With DFT-PBEsol, we obtain for GaAl2N3 in Cm (+1.5% biaxial strain in the (010) plane) a reciprocal of the direction-averaged inverse hole effective mass of 0.696 mₑ, a total energy per atom referenced to zero strain of 5.869 meV per atom and a half-trace of the in-plane stress tensor (compression negative) of 5.907 GPa.